Simulation summary

We ran r²SCAN on Ba3 Li1 O6 Tc1 in C2/c and found that its mh at 19° to the (100) plane normal is 2.0 m₀, its mh* (∥ b) is 5.6 m₀ and its hole effective mass at 19° from the c axis is 6.0 m₀.
When SrIr2Zn in R-3m is calculated with r²SCAN, the spectral reflectance R(λ) at 450 nm is 41 %, the spectral reflectance R(λ) at 550 nm is 40 %, the spectral reflectance R(λ) at 633 nm is 47 % and the spectral reflectance R(λ) at 650 nm is 47 %.
We ran r²SCAN on Ag3TaS4 in Pmn21 and found that its mh* (∥ b) is 0.76 m₀, its m*h,a is 0.98 m₀ and its mh* (∥ c) is 1.3 m₀.
When Fe1 Mg1 O6 Sn2 in P1 is calculated with r²SCAN+U, the elastic stiffness C11 is 302 GPa, the elastic stiffness C12 is 146 GPa, the elastic stiffness C13 is 102 GPa, the elastic stiffness C22 is 288 GPa, the elastic stiffness C23 is 92.7 GPa and the elastic stiffness C33 is 223 GPa.
When Al3 Pd2 Sr1 in Cmcm is calculated with r²SCAN, the partial DOS of Sr 4d states at EF per eV and Sr atom is 0.53, the partial DOS of Pd 4d states at EF per eV and Pd atom is 0.21 and the partial DOS of Al 3p states at EF per eV and Al atom is 0.42.
We ran r²SCAN on F3 Gd2 N1 in Ibam and found that its magnitude of e²qQ/h at the N site is 0.777 MHz and its highest ν_NQR(N) is 0.735 MHz.
We ran r²SCAN+rVV10 on Hg1 Te2 Zn1 in Pmn2₁ and found that its 5p-projected electron count per Te site in the occupied bands is 4.9 and its band center ε_5p − E_VBM of occupied Te states is -2.59 eV.
We ran r²SCAN+rVV10 on Ge2 La5 Se2 in Cmce and found that its plasma energy is 1.87 eV, its rms electron group velocity at EF is 2.59 ×10⁵ m/s, its product of resistivity and mean free path is 38.7 ×10⁻¹⁶ Ω m², its smallest principal plasma frequency is 1.53 eV, its ωp,max is 2.07 eV and its product of resistivity and electron mean free path along the most favourable axis is 31.1 ×10⁻¹⁶ Ω m².